We ran r²SCAN on ZrIr3B4 (P63/m) (r2SCAN structure) and found that its mean Fermi velocity vF is 3.64 ×10⁵ m/s.
We ran LAK on orthorhombic NbNiP2 (Pnma, No. 62) (r2SCAN structure, axes b < a < c) and found that its mean Fermi velocity vF is 3.99 ×10⁵ m/s.
We ran GGA-PBEsol on cubic Li3Au (Fm-3m, No. 225) (r2SCAN structure) (remark: the lattice has imaginary phonons at 295 K in one or more functionals) and found that its mean Fermi velocity vF is 8.71 ×10⁵ m/s.
When CaRh2Ge2 (I4/mmm) (r2SCAN structure) is calculated with HSE, the mean Fermi velocity vF is 8.64 ×10⁵ m/s.
When tetragonal LaOsGe3 (I4mm, No. 107) (r2SCAN structure) is calculated with r²SCAN, the mean Fermi velocity vF is 5.65 ×10⁵ m/s.
We ran HSE on cubic PtSbS (P213, No. 198) (r2SCAN structure) and found that its mean Fermi velocity vF is 4.68 ×10⁵ m/s.
When tetragonal BaPd2Sb2 (I4/mmm, No. 139) (r2SCAN structure) is calculated with LAK (remark: without dispersion, so weakly bound layers or chains may lie too far apart), the mean Fermi velocity vF is 7.85 ×10⁵ m/s.
We ran HSE on cubic ZrRu3C (Pm-3m, No. 221) (r2SCAN structure) and found that its mean Fermi velocity vF is 6.67 ×10⁵ m/s.
When tetragonal YB4 (P4/mbm, No. 127) (r2SCAN structure) is calculated with r²SCAN, the mean Fermi velocity vF is 7.03 ×10⁵ m/s.
When tetragonal Sc2RuIn (P4/mmm, No. 123) (r2SCAN structure) is calculated with r2SCAN with spin–orbit coupling, the mean Fermi velocity vF is 6.84 ×10⁵ m/s.
When hexagonal YRh3Si2 (P6/mmm, No. 191) (r2SCAN structure) is calculated with LAK, the mean Fermi velocity vF is 8.65 ×10⁵ m/s.
When trigonal BaSi2 (P-3m1) (r2SCAN structure) is calculated with r²SCAN, the mean Fermi velocity vF is 6.73 ×10⁵ m/s.
We ran LAK on tetragonal Hf2Ga (I4/mcm, No. 140) (r2SCAN structure) and found that its mean Fermi velocity vF is 4.34 ×10⁵ m/s.
We ran GGA-PBEsol on Sc3SnB (Pm-3m) (r2SCAN structure) and found that its mean Fermi velocity vF is 2.82 ×10⁵ m/s.
We ran r²SCAN on cubic Pd3TlH (Pm-3m, No. 221) (r2SCAN structure) and found that its mean Fermi velocity vF is 7.33 ×10⁵ m/s.
When tetragonal LiLaBi2 (P4/nmm, No. 129) (r2SCAN structure) is calculated with HSE (remark: without dispersion, so weakly bound layers or chains may lie too far apart), the mean Fermi velocity vF is 10.6 ×10⁵ m/s.